Calculated properties

[r²SCAN+U] Mn2VF6 (space group P42/m, #84): net spin moment = 0.00 μ_B/atom